First-principles data

formula; space group; system; theory; remark; result
hexagonal MoTe2; -; H at an interstitial site; r2SCAN+rVV10; -; "unpaired electrons (charge +1) 0.0; unpaired electrons (charge 0) 1; local moment on the H atom (charge 0, in its PAW sphere) 0.00 μB"
Al7BN8; Cm, #8; substitutional Nb impurity at the B site, alloy with ordered site occupancies; r2SCAN meta-GGA; the spin is unsure; "unpaired electrons (charge +2) 0.0; unpaired electrons (charge +1) 1; unpaired electrons (charge 0) 2; unpaired electrons (charge -1) 3; local moment on the Nb atom (charge +1, in its PAW sphere) 0.71 μB; local moment on the Nb atom (charge 0, in its PAW sphere) 1.36 μB"
ordered GeSe0.25S0.75; P-1, #2; Pd at an interstitial site, alloy with ordered site occupancies; r2SCAN+rVV10; "the spin is unsure; a lower state may be missing"; "unpaired electrons (charge +2) 0.0; unpaired electrons (charge +1) 1; unpaired electrons (charge 0) 0.0; local moment on the Pd atom (charge +1, in its PAW sphere) 0.20 μB"
ordered In0.75Al0.25As; P-43m, #215; substitutional Sr impurity at the Al site, alloy with ordered site occupancies; r2SCAN+rVV10; -; "unpaired electrons (charge 0) 1; unpaired electrons (charge -1) 0.0"
ferroelectric LiNbO3; R3c, #161; substitutional Au impurity at the Nb site; r2SCAN meta-GGA; the spin is unsure; "unpaired electrons (charge 0) 0.0; unpaired electrons (charge -2) 0.0; unpaired electrons (charge -3) 1; unpaired electrons (charge -4) 0.0; local moment on the Au atom (charge -3, in its PAW sphere) 0.49 μB"
ferroelectric LiTaO3; R3c; Ni on Ta's site; r2SCAN meta-GGA; -; "unpaired electrons (charge +3) 0.0; unpaired electrons (charge +2) 1; unpaired electrons (charge +1) 0.0; unpaired electrons (charge -1) 0.0; unpaired electrons (charge -2) 1; unpaired electrons (charge -3) 2"
YAl3N4; Cm, #8; substitutional vanadium impurity at the Al site, chemically ordered alloy, 2a site, 4 N neighbors, mean bond length 1.95 Å; r2SCAN meta-GGA; -; "unpaired electrons (charge +2) 0.0; unpaired electrons (charge +1) 1; unpaired electrons (charge 0) 2; unpaired electrons (charge -1) 3; local moment on the V atom (charge +1, in its PAW sphere) 0.96 μB; local moment on the V atom (charge 0, in its PAW sphere) 1.76 μB"
ordered In0.25Al0.75As; P-43m, #215; B at an interstitial site, alloy with ordered site occupancies; r2SCAN meta-GGA; "the spin is unsure; a lower state may be missing"; "unpaired electrons (charge +3) 0.0; unpaired electrons (charge +1) 0.0; unpaired electrons (charge 0) 1; unpaired electrons (charge -1) 0.0; local moment on the B atom (charge 0, in its PAW sphere) 0.28 μB"